Computed values

With r2SCAN+SOC, we obtain for Au3BiTe4 (space group C2/m) a density of electronic states g(E) within roughly 0.2 eV on either side of the Fermi level of 0.333 states/eV per atom.
Calculations on Co2IrAl3 (space group P4/mmm) with PBEsol yield a density of electronic states g(E) within roughly 0.2 eV on either side of the Fermi level of 0.404 states/eV per atom, a spin polarization P close to the Fermi level of 21.80 %, a shear modulus (VRH average) of 121.3 GPa, an E_Hill of 305.2 GPa, a c11 of 325.7 GPa and a c12 of 159.9 GPa.
Calculations on ordered Ga0.5Al0.5P0.25As0.75 (space group Fmm2) (-0.75% biaxial strain in the (001) plane) with PBEsol yield a V/N of 21.9 Å³ per atom.
With r2SCAN, we obtain for V4As2CN (space group P-3m1) an electrical resistivity at 300 K of 61.9 uOhm cm.
With r2SCAN+D3(BJ), we obtain for ordered AgGaS1.5Se0.5 (space group R3m) a V/N of 23.5 Å³ per atom.
Calculations on Nb2Mo3 (space group R-3m) with HSE06 (remark: without LO-TO splitting) yield a maximum zone-center phonon frequency (no LO-TO splitting) of 255 cm^-1.
Calculations on ordered PbSnS1.5Se0.5 (space group R-3m) with PBEsol yield a bulk elastic modulus of 59 GPa.
Calculations on V6Mo (space group R-3) with r2SCAN yield a density of electronic states g(E) within roughly 0.2 eV on either side of the Fermi level of 1.382 states/eV per atom.
With HSE06, we obtain for CuInS2 (space group P-4m2) (on the lattice of CuInSe2) a calculated energy band gap of 0.81 eV. As measured, unstrained CuInS2 (tetragonal, I-42d) has a band gap of 1.5 eV (direct).
With r2SCAN, we obtain for Pt8Cu2ZnHg (space group I4/mmm) (remark: without LO-TO splitting) a maximum zone-center phonon frequency (no LO-TO splitting) of 228 cm^-1.
Calculations on Sn2Sb2Te5 (space group Cm) with PBEsol yield a V/N of 32.3 Å³ per atom.
With BLYP, we obtain for Ba3HfZrSnO9 (space group P3m1) a calculated energy band gap of 3.55 eV.
Calculations on Bi2CrAlO6 (space group R3) with B3PW91 yield a calculated energy band gap of 3.93 eV.
Calculations on MgSc2SnO6 (space group R3) with LDA yield a calculated energy band gap of 3.91 eV.
With evGW0@r2SCAN, we obtain for ordered Al2CS0.5Se0.5 (space group I-4) (+5.4% shear strain between [100] and [001]) a calculated E_g (direct) of 2.398 eV.
Calculations on MnAg3S4 (space group I-42m) with LDA (remark: doubtful: it includes the strain energy of another functional's geometry) yield a formation energy from the elements of -0.22 eV/atom.